According to PW91, BiFe2O6Ru (space group R3) has a density of states within about 0.2 eV of the Fermi level of 0.536 states/eV per atom, a spin polarisation near the Fermi level of -89.34 % and a largest spin moment on one atom of 3.576 μB. At the PBEsol level, MoO5W (space group Fmm2) shows a lattice constant a of 7.376 Å, a lattice constant b of 7.385 Å, a lattice constant c of 9.036 Å, a density of 4.855 g/cm³ and a mean distance to the nearest neighbour of 1.865 Å. According to MACE-MPA-0 (machine-learned potential), Ga2LiNi (space group Fm-3m) has a formation energy of -0.38 eV per atom. According to LDA, AlAs6B5 (space group P-6m2) has a mean electron effective mass of 0.41 electron masses. At the PBEsol level, GaAlN2 (space group P3m1) (+1% uniaxial strain along [1-100]) shows a lowest optical phonon at the zone centre (negative if imaginary) of 180.9 cm⁻¹. At the GFN1-xTB (tight binding) level, Mo4SSe7 (space group Cm) (remark: doubtful: it relaxed to a cell whose proportions differ from the given one's by over 8%) shows a mean electron effective mass of 1.03 electron masses. At the PW91 level, SeTeTi (space group P6_3mc) (constrained to the MoSeTe lattice) shows a computed band gap of 0.00 eV. At the MACE-MPA-0 (machine-learned potential) level, ferroelectric LiTaO3 (space group R3c) shows an energy relative to the Pnma structure of -112.6 meV/atom.